{"formula": "Pb7Si2C3", "sg": "P3m1", "xc": "OFR2", "calculated E_gap [eV]": 0.00}
{"formula": "C20H12N4S4", "sg": "C2/c", "xc": "HSE06+D3(BJ)", "remark": "doubtful: the cell isn't fully relaxed", "calculated E_gap [eV]": 1.92}
{"formula": "AuAsSe", "sg": "P21/m", "case": "at 6 GPa", "xc": "HSE06", "calculated E_gap [eV]": 0.00}
{"formula": "LiBa2CuSb2", "sg": "P-6m2", "xc": "r2SCAN", "calculated E_gap [eV]": 0.58}